First-principles data

AlN(0001) with 75% of the surface Al atoms terminated by OH and 25% by H2O, after adsorption of 8.0 HCl/nm², cell area 1.00 nm² / RPBE//r²SCAN+rVV10 (remark: a rebuilt layer, which a real surface needn't reach; the polar slab has an unscreened field; the starting surface has a lower form) / surface-modification-induced change in vacuum level relative to the electrostatic potential at the slab center: 1.51 eV
initially clean, unterminated 4H-SiC(11-20) after adsorbing 22.4 nm⁻² of H, cell area 1.07 nm² / rev-vdW-DF2//r²SCAN+rVV10 (remark: a rebuilt layer, which a real surface needn't reach; r2SCAN+rVV10 missed its lab check on level shifts) / surface-modification-induced change in vacuum level relative to the electrostatic potential at the slab center: -0.80 eV
Cl-covered Si(111) at 2.6 Cl atoms/nm², starting from the clean (2×2) reconstruction with adatoms and rest atoms, cell area 1.53 nm² / r²SCAN+rVV10 (remark: a rebuilt layer, which a real surface needn't reach; this method missed its lab check on level shifts) / surface-modification-induced change in vacuum level relative to the electrostatic potential at the slab center: 0.31 eV
hydroxylated tetragonal SrTiO3(001) surface with SrO termination in reconstructed form, carrying OH that bridge two Sr and lattice OH, after 1.7 HF per nm² have adsorbed, cell area 1.21 nm² / RPBE//r²SCAN+rVV10 / surface-modification-induced change in vacuum level relative to the electrostatic potential at the slab center: 0.71 eV
initially clean α-Al2O3(1-102) slab in which 8.2 oxygen atoms per nm² have each been exchanged for 2 F, cell area 1.22 nm² / r²SCAN+rVV10 (remark: a rebuilt layer, which a real surface needn't reach) / surface-modification-induced change in vacuum level relative to the electrostatic potential at the slab center: 2.19 eV
Ge(100)-(2×1):Cl (one Cl on each dimer atom) with 3.1 Cl per nm² replaced by F, cell area 1.28 nm² / rev-vdW-DF2//r²SCAN+rVV10 (remark: r2SCAN+rVV10 missed its lab check on level shifts) / surface-modification-induced change in vacuum level relative to the electrostatic potential at the slab center: 0.32 eV
OH-covered am-Ta2O5 in a rearranged geometry, with 0.8 × 10¹⁴ OH/cm² replaced by Br, cell area 1.27 nm² / HSE06//r²SCAN+rVV10 (remark: one patch of a glass that a learned potential made; the starting surface has a lower form) / surface-modification-induced change in vacuum level relative to the electrostatic potential at the slab center: 0.24 eV
a-Si3N4 with mixed NH2/NH termination (restructured, HF uptake of 1.7 molecules nm⁻²), cell area 1.16 nm² / rev-vdW-DF2//r²SCAN+rVV10 (remark: a rebuilt layer, which a real surface needn't reach; one patch of a glass that a learned potential made; the starting surface has a lower form) / surface-modification-induced change in vacuum level relative to the electrostatic potential at the slab center: -0.38 eV
initially bare GaN(10-10), after adsorbing 18.3 H per nm², 0.99 nm² cell / rev-vdW-DF2//r²SCAN+rVV10 (remark: a rebuilt layer, which a real surface needn't reach) / surface-modification-induced change in vacuum level relative to the electrostatic potential at the slab center: 0.48 eV
Si0.5Ge0.5(100)-(2×1):Cl surface (one Cl on each dimer atom) with 6.5 O per nm² then adsorbed, cell area 1.23 nm² / r²SCAN+rVV10 (remark: a rebuilt layer, which a real surface needn't reach; one random arrangement of the alloy; this method missed its lab check on level shifts) / surface-modification-induced change in vacuum level relative to the electrostatic potential at the slab center: -0.60 eV
initially bare GaAs(110), after adsorbing 13.3 F per nm², 1.35 nm² cell / rev-vdW-DF2//r²SCAN+rVV10 (remark: a rebuilt layer, which a real surface needn't reach; r2SCAN+rVV10 missed its lab check on level shifts) / surface-modification-induced change in vacuum level relative to the electrostatic potential at the slab center: 1.72 eV
diamond(100)-(2×1), with one H on each dimer atom, after replacing 11.9 H per nm² by Cl, 1.01 nm² cell / RPBE//r²SCAN+rVV10 (remark: r2SCAN+rVV10 missed its lab check on level shifts) / surface-modification-induced change in vacuum level relative to the electrostatic potential at the slab center: 2.29 eV